| formula | case | functional | remark | log10(k_des/s⁻¹) at 200 °C | log10(k_des/s⁻¹) at 300 °C | log10(k_des/s⁻¹) at 400 °C |
|---|---|---|---|---|---|---|
| Al(CH3)2Cl adsorbed on the Rh(111) surface | - | detailed balance with unit sticking on optB88-vdW//rev-vdW-DF2 | the same calculation in rev-vdW-DF2 missed its lab check on binding energies; some starts fell apart, so it may be short-lived | -1.8 | 1.6 | 4.0 |
| N(CH3)3 adsorbed on the Ni(111) surface | - | detailed balance with unit sticking on rev-vdW-DF2 | this method missed its lab check on binding energies | 6.0 | 7.8 | 9.1 |
| tmeda adsorbed on Si-terminated CoSi2(111) | tmeda: tetramethylethylenediamine | detailed balance with unit sticking on r2SCAN+rVV10//rev-vdW-DF2 | the same calculation in rev-vdW-DF2 missed its lab check on binding energies | 0.4 | 3.6 | 5.9 |
| EtCpH adsorbed on Si-terminated IrSi(011) (axes b < a < c) | EtCpH: 1-ethylcyclopentadiene | detailed balance with unit sticking on rev-vdW-DF2 | this method missed its lab check on binding energies | -1.3 | 2.3 | 4.7 |
| BHF2 adsorbed on the W(110) surface | - | detailed balance with unit sticking on RPBE//rev-vdW-DF2 | the same calculation in rev-vdW-DF2 missed its lab check on binding energies | 10.8 | 11.8 | 12.5 |
| C6H6 adsorbed on the Mo(110) surface | - | detailed balance with unit sticking on optB88-vdW//rev-vdW-DF2 | the same calculation in rev-vdW-DF2 missed its lab check on binding energies | -8.3 | -4.0 | -1.0 |
| HCN on the Ni/Si-terminated NiSi(010) surface (b < a < c setting) | - | detailed balance with unit sticking on optB88-vdW//rev-vdW-DF2 | the same calculation in rev-vdW-DF2 missed its lab check on binding energies | -1.2 | 1.9 | 4.1 |
| Rh(acac)3 adsorbed on Si-terminated MnP-type RhSi(011) (axes b < a < c) | acac: acetylacetonate | detailed balance with unit sticking on r2SCAN+rVV10//rev-vdW-DF2 | the same calculation in rev-vdW-DF2 missed its lab check on binding energies | -1.0 | 2.8 | 5.5 |
| CH3CCH adsorbed on Ru(0001) | - | detailed balance with unit sticking on r2SCAN+rVV10//rev-vdW-DF2 | the same calculation in rev-vdW-DF2 missed its lab check on binding energies | -18.5 | -12.3 | -8.0 |
| CH2CF2 adsorbed on the Ir(111) surface | - | detailed balance with unit sticking on RPBE//rev-vdW-DF2 | the same calculation in rev-vdW-DF2 missed its lab check on binding energies | 11.9 | 12.8 | 13.4 |
| CH2CCHCCH adsorbed on Al/Co-terminated CoAl(110) | - | detailed balance with unit sticking on optB88-vdW//rev-vdW-DF2 | the same calculation in rev-vdW-DF2 missed its lab check on binding energies | -24.1 | -16.4 | -11.1 |
| AlI3 adsorbed on the Cu(111) surface | - | detailed balance with unit sticking on r2SCAN+rVV10//rev-vdW-DF2 | the same calculation in rev-vdW-DF2 missed its lab check on binding energies | -13.3 | -8.1 | -4.5 |